First-principles data

VPd (110) (P4/mmm, No. 123) (3.8 Å film) was studied in DFT-r2SCAN, where its surface formation energy equals 2.27 J/m2.

Within r2SCAN+SOC, a neutral indium-on-scandium antisite defect (In_Sc) (12-fold site) in Sc₅InAl₂ (I4/mcm, No. 140) (32-atom cell, from the pure elements) (remark: doubtful: it includes the strain energy of another functional's geometry) is found to have an energy of formation of 0.43 eV.

Within DFT-r2SCAN, Sc₃NiZn₂ (Cmmm, No. 65) is found to have a heat of formation of -0.44 eV/atom.

Within PET-MAD-S 1.6 (machine-learned potential), the (100) surface of Ti2PdZn (I4/mmm) (7.7 Å film) is found to have a surface formation energy of 1.87 J/m2.

Within HISS, the (110) surface of Ba4Mg3Ag (P4/mmm) (14.8 Å film) (remark: doubtful: it includes the strain energy of another functional's geometry) is found to have a surface formation energy of 0.42 J/m2.

InGa₃PAs₃ (R3m, No. 160) was studied in PET-MAD-S 1.6+D3(BJ) (machine-learned potential), where its heat of formation equals -0.40 eV/atom.

The (100) surface of V3PtN (C2/m) (4.4 Å film) was studied in DFT-r2SCAN, where its DOS near EF (about ±0.2 eV) equals 0.895 states/eV per atom.

Sc₄AgZn₂Al (101̄0) (R3̄m, No. 166) (4.1 Å film) was studied in DFT-PBEsol, where its surface formation energy equals 1.55 J/m2.

RbMnVBr₆ (112̄0) (P312, No. 149) (13.3 Å film) was studied in DFT-PBEsol, where its magnetic moment per atom equals 0.78 Bohr magnetons per atom.

Within HSEsol, the (11-20) surface of CaTlSbCl6 (P312) (10.5 Å film) is found to have a calculated minimum direct band gap of 3.957 eV.

Within DFT-PBEsol, rhombohedral CaC₆ (101̄0) (3.7 Å film) is found to have a DOS near EF (about ±0.2 eV) of 0.111 states/eV per atom.

ScSbSe₂Te (Cm, No. 8) was studied in r2SCAN+D3(BJ), where its volume equals 27.5 Å³ per atom.

Cu substituting for Fe in NbFe2 (Fd-3m) (1 in 16) was studied in DFT-r2SCAN (remark: doubtful), where its total spin magnetic moment of the cell equals 31.11 Bohr magnetons.

In₆PSb₅ (C2/m, No. 12) was studied in DFT-PBEsol, where its heat of formation equals 0.01 eV/atom.

Sr₂Sb₂Te (101) (I4/mmm, No. 139) (4.2 Å film) was studied in DFT-HSE06, where its calculated minimum direct band gap equals 0.938 eV.

Within DFT-r2SCAN, a tin atom occupying an aluminum lattice site (Sn_Al) (next to 12 Ag) in Ag₇Al₃ (P1̄, No. 2) (1 in 9) is found to have a ΔE_sub of 0.44 eV.